formula	space group	method	remark	BaO–SrO mixing energy (Fm-3m endmembers as reference) [meV per atom]
ordered Ba0.75Sr0.25O	Pm-3m, No. 221	rigid-ion Morse (force field)	doubtful: the cell and its end members may not have kept one structure	26.71